First-principles data

isolated Mo adatom on 2 ML of pseudomorphic Re on Ru(0001) / transition-state theory on PBEsol with r2SCAN+rVV10's prefactor (remark: not checked against measurements; the added element's arrangement is assumed) / hop frequency per pathway in the easiest direction at 25 °C: 1.2e+06 s⁻¹ / hop frequency per pathway in the easiest direction at 100 °C: 2.3e+07 s⁻¹ / hop frequency per pathway in the easiest direction at 250 °C: 6.3e+08 s⁻¹ / hop frequency per pathway in the easiest direction at 400 °C: 4e+09 s⁻¹
one adsorbed Ir atom on an Cu(111) substrate / transition-state theory on PBEsol with r2SCAN+rVV10's prefactor (remark: the same calculation in r2SCAN+rVV10 missed its lab check on barriers) / hop frequency per pathway in the easiest direction at 25 °C: 5e+10 s⁻¹
single Mo atom adsorbed on Rh(111) at a biaxial strain of −3% / transition-state theory on RPBE with PBEsol's prefactor (remark: not checked against measurements) / hop frequency per pathway in the easiest direction at 25 °C: 4.2e+06 s⁻¹ / hop frequency per pathway in the easiest direction at 100 °C: 6.5e+07 s⁻¹ / hop frequency per pathway in the easiest direction at 250 °C: 1.5e+09 s⁻¹ / hop frequency per pathway in the easiest direction at 400 °C: 8.4e+09 s⁻¹
one adsorbed W atom on an Pt(111) substrate / transition-state theory on RPBE with r2SCAN+rVV10's prefactor (remark: the same calculation in r2SCAN+rVV10 missed its lab check on barriers) / hop frequency per pathway in the easiest direction at 25 °C: 1.7e+06 s⁻¹ / hop frequency per pathway in the easiest direction at 100 °C: 3.3e+07 s⁻¹ / hop frequency per pathway in the easiest direction at 250 °C: 9.7e+08 s⁻¹ / hop frequency per pathway in the easiest direction at 400 °C: 6.3e+09 s⁻¹
isolated Mo adatom on Mo(110) with 0.25 ML of Sn substituted into the surface layer / transition-state theory on RPBE with r2SCAN+rVV10's prefactor (remark: not checked against measurements; the added element's arrangement is assumed) / hop frequency per pathway in the easiest direction at 25 °C: 1.3e-13 s⁻¹ / hop frequency per pathway in the easiest direction at 100 °C: 1.7e-08 s⁻¹ / hop frequency per pathway in the easiest direction at 250 °C: 0.012 s⁻¹ / hop frequency per pathway in the easiest direction at 400 °C: 20 s⁻¹
isolated C adatom on clean Ta-terminated θ-TaN(0001) / transition-state theory on rev-vdW-DF2 (remark: the same calculation in r2SCAN+rVV10 missed its lab check on barriers) / hop frequency per pathway in the easiest direction at 25 °C: 1800 s⁻¹ / hop frequency per pathway in the easiest direction at 100 °C: 160000 s⁻¹ / hop frequency per pathway in the easiest direction at 250 °C: 2.7e+07 s⁻¹ / hop frequency per pathway in the easiest direction at 400 °C: 4.5e+08 s⁻¹
a single Cu adatom on Ir(111) with a quarter monolayer of C / transition-state theory on PBEsol with r2SCAN+rVV10's prefactor (remark: not checked against measurements; the added element's arrangement is assumed) / hop frequency per pathway in the easiest direction at 25 °C: 0.023 s⁻¹ / hop frequency per pathway in the easiest direction at 100 °C: 17 s⁻¹ / hop frequency per pathway in the easiest direction at 250 °C: 30000 s⁻¹ / hop frequency per pathway in the easiest direction at 400 °C: 1.9e+06 s⁻¹
a single Co adatom on Co(0001) with In in a quarter of its top layer / transition-state theory on RPBE (remark: not checked against measurements; the adatom is metastable, as it's lower once it enters or rearranges the surface; the added element's arrangement is assumed) / hop frequency per pathway in the easiest direction at 25 °C: 0.046 s⁻¹ / hop frequency per pathway in the easiest direction at 100 °C: 28 s⁻¹ / hop frequency per pathway in the easiest direction at 250 °C: 43000 s⁻¹ / hop frequency per pathway in the easiest direction at 400 °C: 2.5e+06 s⁻¹